{"compound": "Ba4Fe3O10", "space_group": "Cmce", "method": "r2SCAN+U", "magnetisation [T]": 0.29}
{"compound": "Rb4U3O8(AsO4)2", "space_group": "P21/m", "method": "r2SCAN", "shear modulus [GPa]": 24.7, "Young's modulus [GPa]": 62.1, "Poisson ratio": 0.26, "density [g/cm³]": 5.58, "hydrostatic bulk modulus [GPa]": 39.3, "universal anisotropy index": 1.4}
{"compound": "NbRh5Pt6", "space_group": "Immm", "method": "r2SCAN", "colour CIELAB (L*)": 88, "colour CIELAB (a*)": 0.00, "colour CIELAB (b*)": 0.00, "colour CIELAB (C*)": 0.00}
{"compound": "SrGdCuTe2Se", "space_group": "Cmcm", "method": "r2SCAN+rVV10", "mean spins with what they induce (Gd) [μB]": 7}